Calculated properties

Calculations on Mg2CdSe3 (Cc) with HSE06 yield a κph at 300 K along the most thermally conductive direction, from the BTE at the HSE06 level of 6.74 W/m·K.
Calculations on La4O4S3 (Amm2) with HSE06 yield a κph at 300 K along the most thermally conductive direction, from the BTE at the HSE06 level of 7.27 W/m·K.